Calculated properties

CaAl2HfO6 in R32, no. 155 was studied in HSE06@PBE, where its computed smallest direct gap equals 5.787 eV.

Within DFT-PBE, SnC in P3m1, no. 156 is found to have a computed band gap of 0.9 eV.

PbGeCO in R3m was studied in SevenNet-0 (machine-learned potential), where its volume equals 17 Å³/atom.

Within DFT-PBEsol, Ga3AlN4 in P3m1 (+2% uniaxial strain along [0001]) is found to have an energy relative to the unstrained cell of 4.488 meV/atom and a uniaxial stress, positive in tension of 6.643 GPa.

AgNbS3 in R3c was studied in DFT-r2SCAN, where its formation energy equals -0.7 eV/atom.

Within MACE-MPA-0 (machine-learned potential), chalcopyrite CuGaSe2 (+2.4% biaxial strain in the (001) plane, other dimensions held) is found to have an energy relative to the unstrained cell of 9.835 meV/atom and a mean in-plane stress, positive in tension of 2.729 GPa.

NbW3S2Se6 in P3m1 was studied in GFN1-xTB (tight binding), where its computed band gap equals 0.0 eV.

Within DFT-PBEsol, Cr4GaInC2 in P-6m2, no. 187 is found to have a density of 7.540 g/cm³, a mean distance to the nearest neighbour of 2.145 Å, a lattice constant a of 2.891 Å, a lattice constant c of 12.67 Å and a mean distance from the In site to its 12 nearest neighbours of 2.860 Å.